DFT results

According to r²SCAN, Hf2ZrIrN in Cmcm has a formation energy per atom of -1.30 eV/atom.

According to r²SCAN, Ti6MoRu5 in Immm has a reflectivity at 450 nm of 60 %, a reflectivity at 550 nm of 64 %, a reflectivity at 633 nm of 61 % and a reflectivity at 650 nm of 60 %.

At the r²SCAN level, V5Zn2Ga2 in C2/m shows a magnetization M of 0.00 μ_B/atom.

At the HSE06 level, Rb3UF7 in Cm shows a computed energy gap of 3.59 eV.

According to HSE06, C3H7N2NaO5 in P212121 has a computed Eg^dir of 5.40 eV and a computed E_gap with SO coupling of 5.40 eV.

At the r²SCAN level, zirconolite (CaZrTi2O7) in C2/c shows an energy above the convex hull of 7 meV per atom, a cohesion energy of 6.86 eV/atom and a ρ of 4.43 g/cm^3.

At the r2SCAN+rVV10 level, Sr2CaGeN in P4/mmm shows an unscreened free-carrier plasma energy ħω_p of 2.60 eV, a lowest principal unscreened plasma frequency of 2.13 eV, a lowest plasmon excitation energy of 2.08 eV, an optical transparency window width ΔE above the plasmon of 0.00 eV, a solar absorptance αs (opaque) of 66 % and a visible light transmittance of a 10 nm film of 71 %.

At the r²SCAN level, HfCuGe in I4/mmm shows a Bader volume averaged over Hf sites of 14.7 Å³, a Bader volume averaged over Cu sites of 13.0 Å³ and a Bader volume averaged over Ge sites of 20.0 Å³.